[AMSET in r2SCAN with spin-orbit coupling] ordered In1.5Al0.5O3 (R-3), temperature: 300, carriers: electrons, doping: 19: electron mobility at 300 K (AMSET) = 341 cm²/(V s), n-type Seebeck coefficient S (10¹⁹ cm⁻³, 300 K, AMSET) = -113 μV/K, peak n-type thermoelectric power factor S²σ at 300 K from AMSET = 3.7 μW/(cm K²)
[AMSET in r2SCAN with spin-orbit coupling] inverse spinel SnZn2O4 (Imma), temperature: 300, carriers: electrons, doping: 19: electron mobility at 300 K (AMSET) = 238 cm²/(V s), n-type Seebeck coefficient S (10¹⁹ cm⁻³, 300 K, AMSET) = -115 μV/K, peak n-type thermoelectric power factor S²σ at 300 K from AMSET = 3.6 μW/(cm K²) [experimental value: SnZn2O4 (inverse spinel, Fd-3m): electron mobility 20 cm²/(V s) (approximate typical value, disordered degenerate n-type sputtered films)]
[AMSET in r2SCAN with spin-orbit coupling] In3CuSe5 (P1), temperature: 300, carriers: electrons, doping: 19: electron mobility at 300 K (AMSET) = 620 cm²/(V s), n-type Seebeck coefficient S (10¹⁹ cm⁻³, 300 K, AMSET) = -84 μV/K, peak n-type thermoelectric power factor S²σ at 300 K from AMSET = 6.9 μW/(cm K²) [experimental value: In3CuSe5 (phase not stated): electron mobility 3.4 cm²/(V s) (film, 7e+17 carriers per cm³, n-type, contains about 3 at.% Na)]
[AMSET in r2SCAN with spin-orbit coupling] Ti3Pb2O8 (C2/m), temperature: 300, carriers: electrons, doping: 19: electron mobility at 300 K (AMSET) = 12 cm²/(V s), n-type Seebeck coefficient S (10¹⁹ cm⁻³, 300 K, AMSET) = -290 μV/K, peak n-type thermoelectric power factor S²σ at 300 K from AMSET = 4.8 μW/(cm K²)